Mg3NiO4 [#221], temperature: 300 / Boltzmann equation in r2SCAN+U (remark: without scattering by spins) / κ_lat along the lowest-conductivity axis (T = 300 K, BTE, r²SCAN+U): 39.13 W/(m K) / κ_lat anisotropy ratio (max/min) at 300 K from BTE calculations using r2SCAN with a Hubbard U correction: 1.00